Calculated properties

With r²SCAN, we obtain for orthorhombic BaAu5Ga2 in Immm, #71 a plasma frequency of 4.81 eV, a rms Fermi velocity of 7.13 ×10⁵ m/s, a resistivity times mean free path of 16.1 ×10⁻¹⁶ Ω m², a lowest plasma frequency of 3.98 eV, a highest plasma frequency of 5.22 eV and a resistivity times mean free path along best axis of 13.8 ×10⁻¹⁶ Ω m².
Calculations on hexagonal Gd3Co11B4 in P6/mmm, #191 with r²SCAN yield a plasma frequency of 2.40 eV, a rms Fermi velocity of 2.15 ×10⁵ m/s, a resistivity times mean free path of 23.6 ×10⁻¹⁶ Ω m², a lowest plasma frequency of 2.06 eV, a highest plasma frequency of 2.97 eV and a resistivity times mean free path along best axis of 23.2 ×10⁻¹⁶ Ω m².
Calculations on tetragonal ordered Mg0.5Zn0.5Pt in I4/mmm, #139 with r²SCAN yield a plasma frequency of 7.27 eV, a rms Fermi velocity of 11.5 ×10⁵ m/s, a resistivity times mean free path of 11.1 ×10⁻¹⁶ Ω m², a lowest plasma frequency of 6.60 eV, a highest plasma frequency of 8.44 eV and a resistivity times mean free path along best axis of 8.35 ×10⁻¹⁶ Ω m².
Calculations on rhombohedral La2Zn15In2 in R-3m, #166 with r²SCAN yield a plasma frequency of 4.11 eV, a rms Fermi velocity of 7.35 ×10⁵ m/s, a resistivity times mean free path of 22.4 ×10⁻¹⁶ Ω m², a lowest plasma frequency of 3.87 eV, a highest plasma frequency of 4.57 eV and a resistivity times mean free path along best axis of 19.2 ×10⁻¹⁶ Ω m².
Calculations on Ti3Ni5 in Ibam with r²SCAN yield a plasma frequency of 2.49 eV, a rms Fermi velocity of 2.24 ×10⁵ m/s, a resistivity times mean free path of 19.0 ×10⁻¹⁶ Ω m², a lowest plasma frequency of 2.14 eV, a highest plasma frequency of 3.00 eV and a resistivity times mean free path along best axis of 12.8 ×10⁻¹⁶ Ω m².
With r²SCAN, we obtain for tetragonal Y4CuSe3 in I4/mmm, #139 a plasma frequency of 2.77 eV, a rms Fermi velocity of 3.24 ×10⁵ m/s, a resistivity times mean free path of 22.0 ×10⁻¹⁶ Ω m², a lowest plasma frequency of 2.39 eV, a highest plasma frequency of 2.95 eV and a resistivity times mean free path along best axis of 19.3 ×10⁻¹⁶ Ω m².
Calculations on orthorhombic ScAuGe in Pnma, #62 with r²SCAN yield a plasma frequency of 1.05 eV, a rms Fermi velocity of 2.38 ×10⁵ m/s, a resistivity times mean free path of 122 ×10⁻¹⁶ Ω m², a lowest plasma frequency of 0.62 eV, a highest plasma frequency of 1.38 eV and a resistivity times mean free path along best axis of 73.0 ×10⁻¹⁶ Ω m².
With r²SCAN, we obtain for monoclinic Ba3Ga4Ge2 in C2/m, #12 a plasma frequency of 2.30 eV, a rms Fermi velocity of 3.79 ×10⁵ m/s, a resistivity times mean free path of 37.5 ×10⁻¹⁶ Ω m², a lowest plasma frequency of 1.72 eV, a highest plasma frequency of 2.80 eV and a resistivity times mean free path along best axis of 25.3 ×10⁻¹⁶ Ω m².
With r²SCAN, we obtain for La4Ga3 in R-3 a plasma frequency of 1.93 eV, a rms Fermi velocity of 2.01 ×10⁵ m/s, a resistivity times mean free path of 28.9 ×10⁻¹⁶ Ω m², a lowest plasma frequency of 1.90 eV, a highest plasma frequency of 2.00 eV and a resistivity times mean free path along best axis of 26.9 ×10⁻¹⁶ Ω m².
Calculations on BaCuAl in Pnma with r²SCAN yield a plasma frequency of 2.41 eV, a rms Fermi velocity of 3.82 ×10⁵ m/s, a resistivity times mean free path of 35.4 ×10⁻¹⁶ Ω m², a lowest plasma frequency of 1.64 eV, a highest plasma frequency of 3.08 eV and a resistivity times mean free path along best axis of 24.1 ×10⁻¹⁶ Ω m².
Calculations on cubic Ba2RhSbO6 in Fm-3m, #225 with r²SCAN yield a plasma frequency of 1.21 eV, a rms Fermi velocity of 1.89 ×10⁵ m/s and a resistivity times mean free path of 91.4 ×10⁻¹⁶ Ω m².
With r²SCAN, we obtain for CrMnRhGe in F-43m a plasma frequency of 3.29 eV, a rms Fermi velocity of 3.67 ×10⁵ m/s, a resistivity times mean free path of 18.6 ×10⁻¹⁶ Ω m² and a spin polarisation of current of 24 %.
With r²SCAN, we obtain for tetragonal Zr2Pd2Ag2InAl in P-4m2, #115 a plasma frequency of 3.71 eV, a rms Fermi velocity of 5.11 ×10⁵ m/s, a resistivity times mean free path of 19.0 ×10⁻¹⁶ Ω m², a lowest plasma frequency of 3.51 eV, a highest plasma frequency of 3.81 eV and a resistivity times mean free path along best axis of 18.1 ×10⁻¹⁶ Ω m².
Calculations on tetragonal ZrPd2 in I4/mmm, #139 with r²SCAN yield a plasma frequency of 4.49 eV, a rms Fermi velocity of 4.82 ×10⁵ m/s, a resistivity times mean free path of 12.8 ×10⁻¹⁶ Ω m², a lowest plasma frequency of 3.54 eV, a highest plasma frequency of 4.89 eV and a resistivity times mean free path along best axis of 10.6 ×10⁻¹⁶ Ω m².
With r²SCAN, we obtain for rhombohedral Sc2FeZn3 in R-3m, #166 a plasma frequency of 3.99 eV, a rms Fermi velocity of 3.94 ×10⁵ m/s, a resistivity times mean free path of 13.7 ×10⁻¹⁶ Ω m², a lowest plasma frequency of 3.68 eV, a highest plasma frequency of 4.13 eV and a resistivity times mean free path along best axis of 12.7 ×10⁻¹⁶ Ω m².
Calculations on tetragonal GaHfTe in P4/nmm, #129 with r²SCAN yield a plasma frequency of 4.63 eV, a rms Fermi velocity of 6.57 ×10⁵ m/s, a resistivity times mean free path of 16.7 ×10⁻¹⁶ Ω m², a lowest plasma frequency of 2.71 eV, a highest plasma frequency of 5.34 eV and a resistivity times mean free path along best axis of 13.1 ×10⁻¹⁶ Ω m².
Calculations on orthorhombic Cu14GaSi in Amm2, #38 with r²SCAN yield a plasma frequency of 6.37 eV, a rms Fermi velocity of 7.73 ×10⁵ m/s, a resistivity times mean free path of 10.1 ×10⁻¹⁶ Ω m², a lowest plasma frequency of 6.03 eV, a highest plasma frequency of 6.82 eV and a resistivity times mean free path along best axis of 9.56 ×10⁻¹⁶ Ω m².
Calculations on tetragonal LiCoGa5 in P4/mmm, #123 with r²SCAN yield a plasma frequency of 5.62 eV, a rms Fermi velocity of 7.38 ×10⁵ m/s, a resistivity times mean free path of 12.6 ×10⁻¹⁶ Ω m², a lowest plasma frequency of 5.53 eV, a highest plasma frequency of 5.80 eV and a resistivity times mean free path along best axis of 11.3 ×10⁻¹⁶ Ω m².
With r²SCAN, we obtain for monoclinic La4B4Cl5 in C2/m, #12 a plasma frequency of 1.89 eV, a rms Fermi velocity of 6.76 ×10⁵ m/s, a resistivity times mean free path of 98.0 ×10⁻¹⁶ Ω m², a lowest plasma frequency of 0.37 eV, a highest plasma frequency of 3.22 eV and a resistivity times mean free path along best axis of 34.8 ×10⁻¹⁶ Ω m².
With r²SCAN, we obtain for IrAgGa4 in Cmmm a plasma frequency of 5.19 eV, a rms Fermi velocity of 8.66 ×10⁵ m/s, a resistivity times mean free path of 16.4 ×10⁻¹⁶ Ω m², a lowest plasma frequency of 4.90 eV, a highest plasma frequency of 5.38 eV and a resistivity times mean free path along best axis of 15.8 ×10⁻¹⁶ Ω m².
With r²SCAN, we obtain for BaMg2GaGe in I4mm a plasma frequency of 3.73 eV, a rms Fermi velocity of 6.71 ×10⁵ m/s, a resistivity times mean free path of 24.6 ×10⁻¹⁶ Ω m², a lowest plasma frequency of 2.77 eV, a highest plasma frequency of 4.12 eV and a resistivity times mean free path along best axis of 21.0 ×10⁻¹⁶ Ω m².
With r²SCAN, we obtain for TiPdSb in F-43m a plasma frequency of 1.26 eV, a rms Fermi velocity of 1.26 ×10⁵ m/s and a resistivity times mean free path of 45.2 ×10⁻¹⁶ Ω m².
Calculations on tetragonal Ca5Cu2Au in I4/mcm, #140 with r²SCAN yield a plasma frequency of 3.10 eV, a rms Fermi velocity of 4.29 ×10⁵ m/s, a resistivity times mean free path of 23.2 ×10⁻¹⁶ Ω m², a lowest plasma frequency of 2.96 eV, a highest plasma frequency of 3.17 eV and a resistivity times mean free path along best axis of 22.3 ×10⁻¹⁶ Ω m².
Calculations on BaLa4Se5 in C2/m with r²SCAN+rVV10 yield a plasma frequency of 3.86 eV, a rms Fermi velocity of 5.70 ×10⁵ m/s, a resistivity times mean free path of 19.4 ×10⁻¹⁶ Ω m², a lowest plasma frequency of 3.26 eV, a highest plasma frequency of 4.31 eV and a resistivity times mean free path along best axis of 16.5 ×10⁻¹⁶ Ω m².